DFT results

CdK2GeTe4 [I-42m, no. 121] by r2SCAN+rVV10 -> V/N 32.7 A^3/atom
PbNa4F6 [Cmcm, no. 63] by r²SCAN -> EFG Vzz (Pb) 11.1 ×10²¹ V/m², η of the EFG at Pb 0.89
AcRuAsH [P4/nmm] by r²SCAN -> V/N 18.6 A^3/atom
ZnIr5Ru4 [P4/mmm, no. 123] by r²SCAN -> V/N 13.9 A^3/atom
TiCr2LiSe6 [P-3m1, no. 164] by r2SCAN+rVV10 -> average net Bader charge per Li atom 0.89 e, average net Bader charge per Cr atom 1.23 e, average net Bader charge per Ti atom 1.71 e, average net Bader charge per Se atom -0.84 e
C13H11NO5 [P-1, no. 2] by r2SCAN+rVV10 -> bulk elastic modulus 16 GPa
GaMn2TiC2 [P6_3/mmc, no. 194] by r²SCAN -> bare Drude plasma energy 3.06 eV, lowest of the three principal unscreened plasma energies 1.24 eV, lowest plasmon energy 13.11 eV, absorptance averaged over the solar spectrum in the opaque limit 46 %, daylight transmittance of a 10 nm film 19 %, width of the hyperbolic frequency range 0.00 eV
C7H13N5 [P-1] by r2SCAN+rVV10 -> energy spacing of the two uppermost valence bands 0.03 eV
Rb3Sb2Br9 [P-3m1] by r2SCAN+rVV10 -> formation energy -1.27 eV per atom
Ba2SrZn [P4/mmm] by r²SCAN -> net magnetic moment μ 0.14 Bohr magnetons per atom
PbSiSe3 [C2/m, no. 12] by r2SCAN+rVV10 -> conduction-band effective mass along b 0.32 mₑ, electron effective mass at 17° from the a axis 0.38 mₑ, effective electron mass at 17° to the ab-plane normal 0.64 mₑ
Gd3Li4Si4 [Immm, no. 71] by r²SCAN -> partial DOS of Gd 5d states at EF per eV and Gd atom 0.28, partial DOS of Gd 4f states at EF per eV and Gd atom 0.023, partial DOS of Si 3p states at EF per eV and Si atom 0.28
Ru3NbTa6 [P2_1/m, no. 11] by r²SCAN -> N(EF) 0.48 per eV per atom
Ga2La3Si4 [C2/m, no. 12] by r²SCAN -> La 5d PDOS per atom integrated over occupied states 2.2, centroid of the occupied La 5d PDOS (EF = 0) -2.52 eV, La 4f PDOS per atom integrated over occupied states 0.2, centroid of the occupied La 4f PDOS (EF = 0) -1.63 eV, Ga 4s PDOS per atom integrated over occupied states 1.0, centroid of the occupied Ga 4s PDOS (EF = 0) -7.63 eV
CsKMgH4 [Cmcm] by r²SCAN -> average electron effective mass 0.75 mₑ
UMgBa2Te5 [Cmc2_1, no. 36] by r2SCAN+rVV10 -> average net Bader charge per Ba atom 1.42 e, average net Bader charge per Mg atom 1.59 e, average net Bader charge per U atom 1.77 e, average net Bader charge per Te atom -1.24 e